Simulation summary

mTASK run on Al2CaSe4 (space group I422, tetragonal), (100) surface, film thickness 11.2 Å finished: valence band maximum below the vacuum level = 6.60 eV
HSE06 run on NpSi (space group Cmcm), (001) surface, 10.2 Å film finished: calculated band gap = 0.00 eV
LDA run on YLa5O9 (space group P31m, trigonal), substitutional strontium impurity at the lanthanum site (Sr_{La}) (7-fold site), on 1 of 10 sublattice sites finished: total spin magnetic moment of the cell = 0.918 Bohr magnetons, maximum site-projected spin moment = 0.078 Bohr magnetons
HSE06 run on Al4Pd2RuLa (space group R-3m, rhombohedral), neutral aluminum antisite on the lanthanum site (Al_{La}), simulation box of 32 atoms finished: N(E) within ~0.4 eV of EF = 0.342 states/eV per atom
TASK run on VCrTlI6 (space group P312, trigonal), (11-20) surface, film thickness 14.2 Å finished: net magnetic moment μ = 0.67 μB/atom
r2SCAN run on AlNi2CuTe4 (space group I-4, tetragonal) finished: N(E) within ~0.4 eV of EF = 0.725 states/eV per atom, mixing enthalpy with respect to I-42m Cu3AlTe4 and I-42m Ni3AlTe4 = 3.961 meV per atom
WC run on CoCuBaF6 (space group C2, monoclinic) finished: maximum site-projected spin moment = 2.724 Bohr magnetons
r2SCAN run on EuCdSn (space group P63mc) finished: near-EF spin polarization = 94.39 %, maximum site-projected spin moment = 6.550 Bohr magnetons
vdW-DF3-opt2 run on NbZrSe4, substitutional bismuth impurity at the zirconium site (Bi_{Zr}) in a sheet, on 1 of 6 sublattice sites (remark: doubtful: it includes the strain energy of another functional's geometry) finished: substitution energy = 3.89 eV
LDA run on ScNaGe2O6 (space group C2/c, monoclinic), (001) surface, film thickness 8.0 Å finished: valence band maximum below the vacuum level = 5.91 eV
mBEEF run on PtNi2B (space group Cmcm) finished: volume = 10.2 Å^3/atom
PBEsol run on InAlZnSiN4 (space group I-4, tetragonal) (remark: doubtful: it relaxed to a cell whose proportions differ from the given one's by over 8%) finished: volume = 11.4 Å^3/atom